First-principles data

Compound  Space group  Case  experiment  Theory  Result
CsAuF₆  R3̄  -  -  DFT-r2SCAN  crystal density 5.16 g cm⁻³; signed distance to the hull of all other phases (positive above) -147 meV per atom; cohesive energy of the solid 2.85 eV/atom
B2 IrAl  Pm-3m  -  -  DFT-PBE  net spin moment 0.00 Bohr magnetons per atom
tetragonal KN₃  -  -  -  DFT-HSE06  calculated min. direct gap 5.57 eV
orthorhombic GeSe  -  -  -  rev-vdW-DF2  net spin moment 0.00 Bohr magnetons per atom
Zn-exchanged Ga-FER zeolite with 0 Ge  -  -  -  Ours   (PBE-D3)  CO binding energy 62.1 kJ/mol; CO₂ binding energy 56.0 kJ/mol; ρ_calc 2.04 g cm⁻³; pore-limiting diameter (PLD) 3.4 Å
beta-B₂O₃  Cmc2₁  -  -  r2SCAN, with faces that PET-OMat relaxed and DFT didn't  formation energy of a 5 nm nanoparticle (slabs relaxed with an MLIP only) -2.478 eV/atom
Na₂Al₂Si₃O₁₀  P1̄  -  Na2Al2Si3O10 (phase not stated): formation enthalpy -1242 kcal/mol (298 K)  DFT-r2SCAN  formation enthalpy -2.92 eV/atom
SrHgP₂S₆  P312  -  -  r2SCAN+rVV10  average volume per atom 24.9 Å^3/atom
Rh₆PbAs₄  P6̄m2  -  -  DFT-r2SCAN  crystal density 10.78 g cm⁻³; signed distance to the hull of all other phases (positive above) 47 meV per atom; cohesive energy of the solid 4.71 eV/atom; total density of states (TDOS) at E_F 0.55 per eV per atom
BiZnO₂Cl  P4/nmm  -  -  r2SCAN+D4  average volume per atom 20.5 Å^3/atom
CaRh₂B₂  Fddd  (110) slab  -  DFT-r2SCAN  surface formation energy 1.63 J/m2
ThBi₂  P4/nmm  (111) slab  -  r2SCAN+rVV10  surface formation energy 0.85 J/m2